| Compound | Symmetry | Case | Method | Result |
|---|---|---|---|---|
| ZnScAsSe | R3m | - | DFT (PBEsol) | orientationally averaged effective hole mass (harmonic average) 1.489 m_e; shear modulus (VRH average) 11.84 GPa; Hill-averaged Young's modulus 33.21 GPa; C$_{11}$ 73.96 GPa; C$_{12}$ 42.35 GPa |
| Mg$_3$TaIr$_4$ | P4/mmm | - | RPA@r2SCAN | heat of formation -0.56 eV atom⁻¹ |
| orthorhombic ZnSiN$_2$ | - | - | r2SCAN meta-GGA | distance from Zn to its farthest first-shell neighbor 2.053 Å |
| ThSi2-type YSi2 | I41/amd | -3% uniaxial strain along [100] | DFT-LDA | N(E) within ~0.2 eV of E$_F$ 0.392 states/eV per atom |
| Ca$_2$LaNbO$_6$ | C2/m | - | DFT (PBEsol) | orientationally averaged effective hole mass (harmonic average) 2.147 m_e; shear modulus (VRH average) 50.62 GPa; Hill-averaged Young's modulus 135.1 GPa; Voigt-Reuss-Hill Poisson ratio ν$_{VRH}$ 0.335; longitudinal wave velocity of the polycrystalline aggregate 6.500 km s⁻¹ |
| MnCoPtNi | Pmmm | - | HSE06 hybrid DFT | minimum optical phonon frequency ω$_{min}$ at the Γ point (imaginary modes negative) 146.9 cm⁻¹ |
| Na₂AgTlBr₃Cl₃ | P1, no. 1 | - | r2SCAN+SOC | heat of formation -1.23 eV atom⁻¹ |
| Mg$_3$PCl$_3$ | Pm$\bar{3}$m | - | DFT (PBEsol) | minimum optical phonon frequency ω$_{min}$ at the Γ point (imaginary modes negative) 88.23 cm⁻¹; one-third of the trace of the high-frequency dielectric tensor 4.623; average lattice thermal conductivity at 300 K 3.758 W/mK; directionally averaged lattice thermal conductivity at 300 K without isotope scattering 3.809 W/mK; directionally averaged long-wavelength refractive index 2.150; birefringence (n$_e$ − n$_o$) 0.000 |